Calculated properties

1. Sc-on-Ti substitution at the (101) wall between head-to-tail 90° domains in tetragonal PbTiO3, -1 charge state, defect on the (0.5, 0.5, 0.5) site of the nonpolar parent phase's unit cell, one defect for every 89 Å² of wall: r2SCAN on r2SCAN+rVV10 geometries (remark: not checked against measurements; the periodic cell distorts the wall's potential step; uncorrected for its images' field, which can attract the wall; a lower bound) overall migration barrier of the domain wall past the defect in the easier direction 0.183 eV, highest overall energy barrier for domain-wall motion past the defect in the harder direction 0.183 eV
2. gas-phase dissociative electron attachment e⁻ + SiMeCl → SiMe⁻ + Cl: B2GP-PLYP-D3(BJ)//ωB97X-D3(BJ) (remark: not checked against measurements) thermochemical reaction threshold ΔE(0 K) 3.73 eV
3. Si substituting for Al at the Σ9 (221)[1-10] symmetric tilt grain boundary in CsCl-type RuAl, 1.25 solute atoms per nm²: RPBE (remark: not checked against measurements) segregation energy relative to the equivalent site in bulk RuAl (negative if bound), most stable site -0.32 eV
4. am-InGaZnO4, O atom (bonded to 1 Ga and 2 Zn; 3.12 Å from the defect) at an O vacancy holding one H (charge -1; as H on metal; the missing O was bonded to 2 Ga and 2 Zn; nearest metals Zn at 2.0 Å, Ga at 2.0 Å, Zn at 2.0 Å, Ga at 2.4 Å and Zn at 3.3 Å): r²SCAN (remark: not checked against measurements; a learned potential made the glass; metals trap two of the electrons, and in HSE06 such forms are almost never as stable as charge +1; without the cell's charged background, about 0.2 eV higher per unit of positive charge; with the core hole its sign may differ) O 1s binding energy shift in the initial-state approximation, relative to the O mean in the pristine film 0.38 eV, O 1s binding energy shift without final-state effects, relative to the same atom in the absence of the defect 0.01 eV
5. SiH3SiH2SiH2* dissociation to SiH2SiH2* + SiH3* on TaSi2(10-12)-Si: optB88-vdW//rev-vdW-DF2 (remark: not checked against measurements; an adsorbate has partly split) energy of reaction with all species adsorbed separately -0.75 eV
6. one Cs atom on suspended single-layer 1H-MoS2 with one O substituting for S on the upper side: r2SCAN+rVV10 (remark: not checked against measurements) penetration barrier from above, relative to the landing site 13.55 eV, through-layer migration barrier for an atom landing on the lower face, relative to its landing site 13.04 eV
7. I–H bond in gas-phase HI: ωB97M-V//ωB97X-D3(BJ) (remark: not checked against measurements) ΔE_diss(0 K) 2.92 eV
8. Lu5NiPb3 (space group P6_3/mcm, No. 193), r2SCAN lattice parameters and atomic positions: HSE06 + Boltzmann transport with a constant mean free path (remark: the same calculation in r2SCAN missed its lab check) 1/(e·abs(mean R_H)) at 295 K 1.01 ×10²² cm⁻³, μ_H(295 K) per nm of mean free path 2.58 cm²/(V s)